DFT results

Ag3 Au1 Cd2 O8 (No. 2), biaxial ε∥ = -3.6%, (010) plane; HSE06; calculated energy band gap 2.0 eV